First-principles data

Calculations on La$_2$AuGe (space group P4/mmm) with hybrid DFT (HSE06) yield an average DOS within approximately ±0.4 eV of the Fermi level of 0.600 states/eV per atom.

With DFT (PBEsol), we obtain for Fe-site Co (next to 4 Al, 6 Fe and 4 Si) in Fe$_3$AlSi$_2$ (space group P4/mmm) (1 in 12) a lattice parameter along the a axis of 2.757 Å, a lattice constant c of 8.318 Å, a mean distance between the dopant and its 14 nearest neighbours of 2.565 Å and a volume change per atom of -0.125 %.

With DFT (r2SCAN), we obtain for Ta$_6$SnAu (space group Pm$\bar{3}$) a ρ of 16.07 g/cm3, an average nearest-neighbor distance of 2.687 Å, an average distance between Sn and its 12 nearest neighbours of 2.941 Å and an average distance between Au and its 12 nearest neighbours of 2.931 Å.

Calculations on SnGe$_3$Se$_3$Te (space group Cm) with DFT (r2SCAN) yield a theoretical band-gap energy of 0.53 eV.

With r²SCAN+D3(BJ)-ATM+SOC, we obtain for neutral interstitial S in Y$_8$GeSe$_3$S$_3$ (space group R$\bar{3}$m) (30-atom cell) an average DOS within approximately ±0.4 eV of the Fermi level of 0.379 states/eV per atom.

With DFT (r2SCAN), we obtain for Re substituting for Ge in Hf3Ge2 (space group P4/mbm) (1 in 12) a lattice parameter along the a axis of 7.124 Å, a lattice constant c of 3.723 Å, a mean distance between the dopant and its 9 nearest neighbours of 2.764 Å and a volume change per atom of 0.760 %.

Calculations on Ta$_3$MoIr$_8$Co$_4$ (space group Cm) with DFT (r2SCAN) yield an average DOS within approximately ±0.4 eV of the Fermi level of 0.580 states/eV per atom and an energy of mixing ΔE$_{mix}$ (reference states: TaIr$_2$Co and MoIr$_2$Co, both in space group Ama2) of -5.500 meV/atom.

With DFT (r2SCAN), we obtain for O-site P (4-fold site) in La$_2$MoO$_6$ (space group I4$_1$/acd) (1 in 24) a net spin magnetic moment per cell of 1 Bohr magnetons and a highest spin moment of any atom of 0.197 Bohr magnetons.